formula	symmetry	method	energy of formation [eV per atom]
Ba₂Ge₂HF	Amm2	r2SCAN	-1.5
ThTe₂	P4/nmm	r2SCAN+rVV10	-1.3
LiPd₄InSi	P4/mmm	PBEsol	-0.6
Tl3PbCl5	P212121	r2SCAN+rVV10	-1.3